Calculations on FeMnO2 [I4_1/amd] with PBEsol yield an average volume per atom of 9.9 Å^3/atom.
With r²SCAN, we obtain for MoWTaN3 [R3] (+1.5% equibiaxial strain in (0001), other strain components zero) (remark: without LO-TO splitting) a highest optical phonon frequency at Γ of 529 cm⁻¹.
Calculations on CoMnTe2S2 [Pm] with PET-OMat-S (machine-learned potential) yield a wavenumber of the lowest-lying optical phonon at the Brillouin zone centre (negative if imaginary) of 108.3 cm⁻¹.
Calculations on ReMoW2S8 [P3m1] (+0.8% biaxial strain parallel to (11-20)) with GFN1-xTB (tight binding) (remark: doubtful: it relaxed to a cell whose proportions differ from the given one's by over 8%) yield an average volume per atom of 17.5 Å^3/atom.
Calculations on AlBN2 [P3m1] (+1% biaxial strain parallel to (0001)) with PBEsol yield a cell length a of 2.880 Å, a lattice constant c of 4.648 Å, a mass density of 3.273 g/cm^3, an avg. NN distance rNN of 1.647 Å, a minimum first-shell distance around Al of 1.809 Å and a distance from aluminum to the furthest atom in its first coordination sphere of 1.892 Å.
With PBE, we obtain for Cd3ZnSe2Te2 [P3m1] an average volume per atom of 31.3 Å^3/atom.
Calculations on Nb2SnBaO6 [P4/mmm] (-2% biaxial strain parallel to (001)) with PBEsol yield a (001) out-of-plane strain of 1.256 %.
Calculations on Al4P3As [Cm] with GFN1-xTB (tight binding) (remark: without LO-TO splitting) yield a highest optical phonon frequency at Γ of 395 cm⁻¹.